Simulation summary

Compound	Case	Functional	Remark	Result
(101) face of α-cristobalite (SiO2) bearing 4.9 single silanols (≡Si–OH) per square nanometre	reaction O-Sn(NMe2)3* + H2S → O-Sn(NMe2)2(SH)* + HNMe2 (co-reactant's ligand exchange; following O-H* + Sn(NMe2)4 → O-Sn(NMe2)3* + HNMe2; the grafted Sn is bonded to one O of the surface), lateral cell size 1.63 nm²	HSE06-D3(BJ)//r2SCAN+rVV10	not checked against measurements	reactant E_ad (negative for exothermic adsorption) -0.57 eV; reaction energy from separated reactants to separated products -0.72 eV; energy of the adsorbed products relative to the separated reactants, prior to desorption -0.74 eV; energy of desorption of the volatile reaction product 0.02 eV
(2×1)-reconstructed Ge(100) surface with each dimer atom capped by a single F	etch step (*Ge)2(*GeF)GeF + Cl2(g) → (*Ge)2GeClF + *GeClF (Cl2 breaking the Ge-Ge dimer bond), 1.28 nm² slab model	rev-vdW-DF2//r2SCAN+rVV10	not checked against measurements	initial-state adsorption energy E_ad (negative for binding) -0.24 eV; energy of reaction (infinitely separated reactants to product) -3.16 eV